Calculated properties

r2SCAN+rVV10 run on MnSe (manganese selenide) [P4/nmm] finished: modulus of elasticity in shear = 15.2 GPa, elastic modulus = 37.6 GPa, ν = 0.24, density = 4.80 g/cm3, bulk modulus (K) = 19.6 GPa, universal elastic anisotropy index = 2.5; vs experiment: MnSe (Fm-3m): density = 5.55 g/cm³ (288 K)
r²SCAN run on MgNi₉Sb₂ (magnesium nickel antimonide) [P4/mmm] finished: modulus of elasticity in shear = 85.2 GPa, elastic modulus = 220 GPa, ν = 0.29, density = 8.97 g/cm3, bulk modulus (K) = 173 GPa, universal elastic anisotropy index = 0.32
r²SCAN run on Sr₂UO₅ (strontium uranium oxide) [P2₁/c] finished: modulus of elasticity in shear = 39.3 GPa, elastic modulus = 104 GPa, ν = 0.32, density = 6.30 g/cm3, bulk modulus (K) = 96.4 GPa, universal elastic anisotropy index = 0.50; vs experiment: density = 6.08 g/cm³ (294.65 K)
r²SCAN run on ZrIn2 [I41/amd] finished: modulus of elasticity in shear = 50.5 GPa, elastic modulus = 128 GPa, ν = 0.27, density = 8.02 g/cm3, bulk modulus (K) = 90.8 GPa, universal elastic anisotropy index = 0.08
r²SCAN run on Ti6RhAs2 [P-62m] finished: modulus of elasticity in shear = 78.4 GPa, elastic modulus = 200 GPa, ν = 0.28, density = 6.21 g/cm3, bulk modulus (K) = 149 GPa, universal elastic anisotropy index = 0.13
r2SCAN+rVV10 run on C₂H₄CdCl₂N₄ [P2₁/c] finished: modulus of elasticity in shear = 13.4 GPa, elastic modulus = 34.7 GPa, ν = 0.30, density = 2.80 g/cm3, bulk modulus (K) = 23.6 GPa, universal elastic anisotropy index = 2.5
r²SCAN run on LaRuZnGa₂ intermetallic [P4/mmm] finished: modulus of elasticity in shear = 40.9 GPa, elastic modulus = 108 GPa, ν = 0.32, density = 6.97 g/cm3, bulk modulus (K) = 97.4 GPa, universal elastic anisotropy index = 5.5
r²SCAN run on YNiAl3 [Pnma] finished: modulus of elasticity in shear = 66.2 GPa, elastic modulus = 163 GPa, ν = 0.23, density = 4.38 g/cm3, bulk modulus (K) = 101 GPa, universal elastic anisotropy index = 0.26
r²SCAN run on Sc₄TiIn₃ intermetallic [I4/mmm] finished: modulus of elasticity in shear = 36.3 GPa, elastic modulus = 93.7 GPa, ν = 0.29, density = 5.38 g/cm3, bulk modulus (K) = 74.9 GPa, universal elastic anisotropy index = 3.8
r²SCAN run on Zr₄FeCu₃ intermetallic [P4/mmm] finished: modulus of elasticity in shear = 37.0 GPa, elastic modulus = 101 GPa, ν = 0.36, density = 7.39 g/cm3, bulk modulus (K) = 123 GPa, universal elastic anisotropy index = 0.04
r2SCAN+rVV10 run on SrBi₅O₉ (strontium bismuth oxide) [P1] finished: modulus of elasticity in shear = 22.3 GPa, elastic modulus = 59.0 GPa, ν = 0.32, density = 8.27 g/cm3, bulk modulus (K) = 52.5 GPa, universal elastic anisotropy index = 1.8
r2SCAN+rVV10 run on Cs₂Cu₂TiS₄ (cesium copper titanium sulfide) [P4₂/mcm] finished: modulus of elasticity in shear = 24.9 GPa, elastic modulus = 61.7 GPa, ν = 0.24, density = 4.35 g/cm3, bulk modulus (K) = 39.4 GPa, universal elastic anisotropy index = 0.17
r²SCAN run on Ti₃RhPdIn₃ intermetallic [P6̄] finished: modulus of elasticity in shear = 52.7 GPa, elastic modulus = 138 GPa, ν = 0.31, density = 8.09 g/cm3, bulk modulus (K) = 122 GPa, universal elastic anisotropy index = 0.27
r2SCAN+rVV10 run on Bi₂Se (bismuth selenide) [P3̄m1] finished: modulus of elasticity in shear = 19.4 GPa, elastic modulus = 49.6 GPa, ν = 0.27, density = 8.67 g/cm3, bulk modulus (K) = 33.2 GPa, universal elastic anisotropy index = 2.2
r²SCAN run on SrCaZn₁₀ intermetallic [Pmmm] finished: modulus of elasticity in shear = 41.6 GPa, elastic modulus = 104 GPa, ν = 0.25, density = 6.14 g/cm3, bulk modulus (K) = 67.9 GPa, universal elastic anisotropy index = 0.31
r2SCAN+rVV10 run on CdGaSbTe [R3m] finished: modulus of elasticity in shear = 22.6 GPa, elastic modulus = 58.6 GPa, ν = 0.30, density = 5.72 g/cm3, bulk modulus (K) = 47.9 GPa, universal elastic anisotropy index = 0.63
r2SCAN+rVV10 run on C₁₂H₁₄Cl₄N₂O₂U [P1̄] finished: modulus of elasticity in shear = 6.0 GPa, elastic modulus = 16.1 GPa, ν = 0.35, density = 2.38 g/cm3, bulk modulus (K) = 15.7 GPa, universal elastic anisotropy index = 7.7
r2SCAN+U run on BaFe₄InO₇ (barium iron indium oxide) [P2₁] finished: modulus of elasticity in shear = 38.4 GPa, elastic modulus = 104 GPa, ν = 0.36, density = 5.59 g/cm3, bulk modulus (K) = 121 GPa, universal elastic anisotropy index = 0.43
r²SCAN run on YbRhIn2 [Cmcm] finished: modulus of elasticity in shear = 30.0 GPa, elastic modulus = 80.2 GPa, ν = 0.34, density = 9.67 g/cm3, bulk modulus (K) = 82.3 GPa, universal elastic anisotropy index = 2.0
r²SCAN run on Pr₂MgGe₂ (praseodymium magnesium germanide) [P4/mbm] finished: modulus of elasticity in shear = 49.9 GPa, elastic modulus = 121 GPa, ν = 0.21, density = 5.98 g/cm3, bulk modulus (K) = 68.4 GPa, universal elastic anisotropy index = 0.73
r²SCAN run on Ta₂Sr₂O₅N [P4/mmm] finished: modulus of elasticity in shear = 112 GPa, elastic modulus = 285 GPa, ν = 0.27, density = 8.00 g/cm3, bulk modulus (K) = 206 GPa, universal elastic anisotropy index = 0.40
r²SCAN run on Mg₁₂ZnGa₃ intermetallic [P4/mmm] finished: modulus of elasticity in shear = 25.9 GPa, elastic modulus = 65.7 GPa, ν = 0.27, density = 2.94 g/cm3, bulk modulus (K) = 47.1 GPa, universal elastic anisotropy index = 0.24
r²SCAN run on LaRh₂Zn₃ intermetallic [P6/mmm] finished: modulus of elasticity in shear = 38.4 GPa, elastic modulus = 104 GPa, ν = 0.35, density = 8.58 g/cm3, bulk modulus (K) = 116 GPa, universal elastic anisotropy index = 0.56
r²SCAN run on MnGa₃ intermetallic [Pnma] finished: modulus of elasticity in shear = 50.7 GPa, elastic modulus = 121 GPa, ν = 0.19, density = 6.92 g/cm3, bulk modulus (K) = 64.5 GPa, universal elastic anisotropy index = 0.46